Computed values

gaseous methylamine (MeNH2), N atom (bonded to 2 H and C), free gas-phase molecule by PBEsol ΔSCF on r2SCAN+rVV10 geometries => N 1s core ionization energy (vacuum-level reference, calibrated using one measured peak) 405.15 eV, N 1s chemical shift referenced to the nitrogen atom bonded to 3 H in the free NH3 molecule -0.37 eV
gaseous ethylenediamine, N atom (bonded to 2 H and C; N-C 1.47 Å), free gas-phase molecule by r2SCAN ΔSCF on r2SCAN+rVV10 geometries => N 1s core ionization energy (vacuum-level reference, calibrated using one measured peak) 404.97 eV, N 1s chemical shift referenced to the nitrogen atom bonded to 3 H in the free NH3 molecule -0.55 eV, N 1s binding-energy shift excluding final-state relaxation, relative to N coordinated to 3 H in gaseous NH3 0.16 eV, final-state relaxation contribution to the N 1s chemical shift from nitrogen bonded to 3 hydrogen atoms in the free NH3 molecule -0.71 eV
bare CoSi2(111), ending in a Si-Co-Si trilayer, N atom (bonded to 3 Si, and to Si of the surface) of intact adsorbed trisilylamine, coverage 0.91 per nm² by PBEsol ΔSCF on r2SCAN+rVV10 geometries (remark: its lab check passed, but had no case like this; at best metastable, as a reacted form is lower) => N 1s BE (vs. EF, one-point calibration to experiment) 398.74 eV
(0001) face of beta-Si3N4 bearing 6.0 NH2 and 6.0 NH species per square nanometre, surface N atom (bonded to 2 Si, and to Si of the adsorbate; 1.4 Å below the adsorbate-free surface's top heavy atom) beside the adsorbed product of the step N-H* + N-SiHCl2* → (N)2SiHCl* + HCl (earlier: SiHCl3 binds at N-H and loses Cl as HCl), coverage 0.67 × 10¹⁴ cm⁻² by HSE06 ΔSCF on r2SCAN+rVV10 geometries (remark: its lab check passed, but had no case like this; the product may have lower forms) => binding energy Eb of the nitrogen 1s level with respect to the vacuum level of the surface without adsorbates (calibrated to one measured line) 401.04 eV, N 1s CLS relative to the substrate component 0.61 eV
clean (110) surface of NiAl, N atom (bonded to 2 C and Si, and to Al of the surface) of intact adsorbed SiH3(NEt2), coverage 1.08 × 10¹⁴ cm⁻² by r2SCAN ΔSCF on r2SCAN+rVV10 geometries (remark: its lab check passed, but had no case like this) => N 1s BE (vs. EF, one-point calibration to experiment) 399.05 eV
amorphous InGaZnO4 bearing 6.9 OH groups per square nanometer, N atom (in C6H17N2OZr; bonded to 2 C and Zr) of the adsorbed product of the step O-Zr(NEtMe)3* + H2O → O-Zr(NEtMe)2(OH)* + HNEtMe (earlier: Zr(NEtMe)4 binds at O-H and loses NEtMe as HNEtMe), coverage 0.86 × 10¹⁴ cm⁻² by r2SCAN ΔSCF on r2SCAN+rVV10 geometries (remark: its lab check passed, but had no case like this; one small patch, and a learned potential made the glass; the surface is metastable, as it has a lower form; the product may have lower forms) => binding energy Eb of the nitrogen 1s level with respect to the vacuum level of the surface without adsorbates (calibrated to one measured line) 402.59 eV
clean (100) surface of MgO, N atom (bonded to 2 C and Zr) of intact adsorbed Zr(NEtMe)4, coverage 0.71 × 10¹⁴ cm⁻² by r2SCAN ΔSCF on r2SCAN+rVV10 geometries (remark: its lab check passed, but had no case like this) => binding energy Eb of the nitrogen 1s level with respect to the vacuum level of the surface without adsorbates (calibrated to one measured line) 401.75 eV
adsorbate-free W(110), N atom (in C8H22MoN4; bonded to 2 C and Mo) of reacted Mo(NMe2)4 (split into C8H22MoN4 (on W) and 2 × H (on W)), coverage 0.88 × 10¹⁴ cm⁻² by r2SCAN ΔSCF on r2SCAN+rVV10 geometries (remark: its lab check passed, but had no case like this; other products may be lower; a charge-transfer final state, so the main line may lie higher) => N 1s BE (vs. EF, one-point calibration to experiment) 397.17 eV
Ru(0001) surface with a 1/4 ML p(2×2) oxygen adlayer in hcp hollow sites, N atom (bonded to 2 H and N, and to Ru of the surface) of intact adsorbed N2H4, coverage 0.99 × 10¹⁴ cm⁻² by PBEsol ΔSCF on r2SCAN+rVV10 geometries => N 1s BE (vs. EF, one-point calibration to experiment) 400.43 eV
α-cristobalite SiO2(101) with 4.9 Q³ silanols/nm², N atom (in C3H10HfNO2; bonded to 2 C and Hf) of the adsorbed product of the step O-Hf(NEtMe)2(OH)* + H2O → O-Hf(NEtMe)(OH)2* + HNEtMe (earlier: Hf(NEtMe)4 binds at O-H and loses NEtMe as HNEtMe, then H2O replaces the grafted group's NEtMe with OH, releasing HNEtMe), coverage 0.61 × 10¹⁴ cm⁻² by r2SCAN ΔSCF on r2SCAN+rVV10 geometries (remark: its lab check passed, but had no case like this; the product may have lower forms) => binding energy Eb of the nitrogen 1s level with respect to the vacuum level of the surface without adsorbates (calibrated to one measured line) 403.42 eV
bare α-Al2O3(0001), N atom (in C3H8N; bonded to 2 C, and to Al of the surface) of the adsorbed product of the step Hf(NEtMe)4 → Hf(NEtMe)3* + NEtMe*, coverage 0.73 per nm² by r2SCAN ΔSCF on r2SCAN+rVV10 geometries (remark: its lab check passed, but had no case like this; the product may have lower forms) => binding energy Eb of the nitrogen 1s level with respect to the vacuum level of the surface without adsorbates (calibrated to one measured line) 401.41 eV
gaseous tetrakis(ethylmethylamido)hafnium (Hf(NEtMe)4), N atom (bonded to 2 C and Hf; one of 4 alike), free gas-phase molecule by PBEsol ΔSCF on r2SCAN+rVV10 geometries (remark: its lab check passed, but lacked some of these elements) => N 1s core ionization energy (vacuum-level reference, calibrated using one measured peak) 402.94 eV, N 1s chemical shift referenced to the nitrogen atom bonded to 3 H in the free NH3 molecule -2.58 eV